Calculated properties

According to HSE06, NaHoS₂ (R3̄m) (remark: 4f levels left out) has a theoretical Eg^dir of 4.14 eV.